DFT results

triclinic Cd<sub>5</sub>Hg<sub>2</sub>S<sub>8</sub>Zn in P1, No. 1, neutral Hg<sub>Cd</sub> defect (site 3 of 5), 32-atom host supercell, chemical potentials taken from the elemental phases / PET-MAD-S 1.6 (machine-learned potential) / ΔE<sub>f</sub>: 1.23 eV
tetragonal Ag<sub>2</sub>AuSn in P4/mmm, No. 123, neutral Ag<sub>Au</sub> defect, 32-atom host supercell, chemical potentials taken from the elemental phases / AM05 (remark: doubtful: it includes the strain energy of another functional's geometry) / ΔE<sub>f</sub>: 0.16 eV
trigonal Al<sub>2</sub>GaP<sub>3</sub> in P3m1, No. 156, neutral V<sub>P</sub> defect (next to 3 Al and 1 Ga), 24-atom host supercell, chemical potentials taken from the elemental phases / PBEsol / ΔE<sub>f</sub>: 3.80 eV
trigonal Al<sub>3</sub>AsGaN<sub>3</sub> in P3m1, No. 156, neutral V<sub>As</sub> defect, 32-atom host supercell, chemical potentials taken from the elemental phases / AM05 (remark: doubtful: it includes the strain energy of another functional's geometry) / ΔE<sub>f</sub>: -0.77 eV